First-principles data

LDA run on InGa3GeO8 [P1] finished: calculated widest gap near the Fermi level = 1.907 eV, calculated gap between filled and empty levels = 1.907 eV
PBEsol run on WGeSi [I4mm] finished: shear modulus (Hill average) = 167.3 GPa, Young's modulus (Hill average) = 396.8 GPa, elastic constant C11 = 384.8 GPa, elastic constant C12 = 134.3 GPa, elastic constant C13 = 101.0 GPa, elastic constant C33 = 454.0 GPa
AM05 run on ordered Ga0.5Al1.5O3 [R3], Sn substituting for Ga, 1 in 4 (remark: doubtful: it includes the strain energy of another functional's geometry) finished: substitution energy = 3.33 eV
PBEsol run on InAlO3 [C2/m] (remark: doubtful: it includes the strain energy of another functional's geometry) finished: formation energy = -2.35 eV per atom
PBEsol run on wurtzite GaAs [P63mc], (10-10) slab, 13.9 Å film finished: electron affinity = 4.08 eV [measured: GaAs (F-43m): electron affinity 4.07 eV (300 K)]
PBE+D3(BJ) run on MgZnSSe [P3m1], Sb substituting for S (next to 4 Zn), 1 in 12 (remark: doubtful: the moment doesn't fit the electron count, so bands are partly filled on this k-mesh) finished: net spin moment of the cell = 0.777 μB, largest spin moment on one atom = 0.381 μB
PBEsol run on Ta3NbSi4C8 [I-4m2], neutral Si on the Ta site (site 2 of 2), 32-atom cell finished: density of states within about 0.4 eV of the Fermi level = 0.475 states/eV per atom
r2SCAN run on Cd3Hg3Se2Te4 [P1] finished: lattice constant a = 4.550 Å, lattice constant b = 7.871 Å, lattice constant c = 12.00 Å
MACE-MPA-0 (machine-learned potential) run on Al4PAs3 [Cm], (010) surface, 4.0 Å film finished: surface energy = 0.64 J/m²
HSE06@PBE run on MgPbO2 [P4/nmm] finished: calculated band gap = 2.85 eV
PW91 run on Al2PAs [R3m], (11-20) surface, 17.8 Å film (remark: doubtful: it includes the strain energy of another functional's geometry) finished: surface energy = 0.84 J/m²
PET-OMAD-S+D3(BJ) (machine-learned potential) run on Sr2Ca2AsPBr2 [I4/mmm] finished: bulk modulus = 48 GPa